Calculated properties

Sulfur at the oxygen position (S_O) (site 2 of 3) in KInGe2O6 (space group C2/c, #15) (1/24 substitution) was studied in PBEsol, where its substitution energy E_sub equals 3.01 eV.